Simulation summary

Formula & Space group & Case & Method & Result \\
\hline
AlGa3N2As2 & Cm & - & DFT (r2SCAN) & a-axis lattice constant 13.47 Å; b lattice parameter 3.547 Å; c 6.186 Å; theoretical density 5.236 g cm⁻³; average nearest-neighbor distance 2.082 Å; lattice parameter β (conventional cell) 117.3 deg \\
KCeSiS4 & P21 & P substituting for S (site 2 of 4), 12.5% P & DFT (PBEsol) & a-axis lattice constant 6.336 Å; b lattice parameter 6.470 Å; c 8.711 Å; d_avg (doped site to nearest atom) 2.175 Å; relative change in volume per atom -2.275 % \\
Hg4SSe2Te & Pmm2 & Zn substitutional on Hg (next to 2 Se and 2 Te), 1 in 16 & DFT (r2SCAN) & a-axis lattice constant 4.374 Å; b lattice parameter 8.728 Å; c 6.185 Å; mean dopant–neighbour distance over the 4 closest atoms 2.556 Å; relative change in volume per atom -1.488 % \\
Co8MoNb2Ta & P-4m2 & Zr substitutional on Nb, 1 in 4 & DFT (PBEsol) & a-axis lattice constant 4.694 Å; c 6.639 Å; mean dopant–neighbour distance over the 16 closest atoms 2.815 Å; relative change in volume per atom 0.975 % \\